At the r2SCAN+rVV10 level, Rb2Cd3SnP4 in Cm shows a number of electrons in occupied 4p states per Rb atom of 6.0, a centroid of the occupied Rb 4p PDOS (E_F = 0) of -11.73 eV, a number of electrons in occupied 4d states per Cd atom of 10, a centroid of the occupied Cd 4d PDOS (E_F = 0) of -8.63 eV, a number of electrons in occupied 5s states per Sn atom of 1.3 and a centroid of the occupied Sn 5s PDOS (E_F = 0) of -8.29 eV. According to r2SCAN, LuTa3O9 in Pnma has a number of electrons in occupied 5d states per Lu atom of 1.1, an occupied Lu 5d band centre relative to the VBM of -3.33 eV, a number of electrons in occupied 4f states per Lu atom of 14, an occupied Lu 4f band centre relative to the VBM of -2.40 eV, a number of electrons in occupied 5d states per Ta atom of 2.3 and an occupied Ta 5d band centre relative to the VBM of -4.36 eV. According to r2SCAN+rVV10, Tl2OsCl6 in I4/mmm has a number of electrons in occupied 6s states per Tl atom of 2.0, an occupied Tl 6s band centre relative to the VBM of -4.15 eV, a number of electrons in occupied 6p states per Tl atom of 0.7, a number of electrons in occupied 5d states per Os atom of 6.1, an occupied Os 5d band centre relative to the VBM of -3.66 eV and a number of electrons in occupied 3p states per Cl atom of 5.3. According to r2SCAN, LaAu2Al4Ge in P4/nmm has a number of electrons in occupied 5d states per La atom of 2.2, a centroid of the occupied La 5d PDOS (E_F = 0) of -2.79 eV, a number of electrons in occupied 4f states per La atom of 0.2, a centroid of the occupied La 4f PDOS (E_F = 0) of -1.79 eV, a number of electrons in occupied 5d states per Au atom of 9.5 and a centroid of the occupied Au 5d PDOS (E_F = 0) of -6.34 eV.